With r2SCAN meta-GGA, we obtain for YMg2Al2 in I4/mmm a real relative permittivity (n² − k²) at 633 nm of -8.3 and an ε″(633 nm) of 20.
With r2SCAN meta-GGA, we obtain for C40 titanium disilicide in P6_222 a real relative permittivity (n² − k²) at 633 nm of 2.7 and an ε″(633 nm) of 18.
With r2SCAN meta-GGA, we obtain for LaPd6Al12 in R-3m a real relative permittivity (n² − k²) at 633 nm of 3.1 and an ε″(633 nm) of 28.
With r2SCAN meta-GGA, we obtain for Sc2CuSi3 in Fmmm a real relative permittivity (n² − k²) at 633 nm of 5.3 and an ε″(633 nm) of 27.
With r2SCAN meta-GGA, we obtain for MoPd6Cu in P4/mmm a real relative permittivity (n² − k²) at 633 nm of -15 and an ε″(633 nm) of 36.
Calculations on RhSe4 in P2_1/c with r2SCAN+rVV10 yield a real relative permittivity (n² − k²) at 633 nm of 14 and an ε″(633 nm) of 13.
With r2SCAN meta-GGA, we obtain for CaYPtZn in Amm2 a real relative permittivity (n² − k²) at 633 nm of -8.6 and an ε″(633 nm) of 14.
Calculations on HgH2F3 in P21/m with r2SCAN+rVV10 yield a real relative permittivity (n² − k²) at 633 nm of 1.4 and an ε″(633 nm) of 0.11.
With r2SCAN meta-GGA, we obtain for Mg2GaAl2 in Cmmm a real relative permittivity (n² − k²) at 633 nm of -36 and an ε″(633 nm) of 24.
With r2SCAN meta-GGA, we obtain for La3Ru2Ga7 in Cmmm a real relative permittivity (n² − k²) at 633 nm of 8.1 and an ε″(633 nm) of 20.
Calculations on Pd5Cu6Au in Immm with r2SCAN meta-GGA yield a real relative permittivity (n² − k²) at 633 nm of -9.6 and an ε″(633 nm) of 19.
With r2SCAN meta-GGA, we obtain for NbV2Al in P4/mmm a real relative permittivity (n² − k²) at 633 nm of 8.6 and an ε″(633 nm) of 29.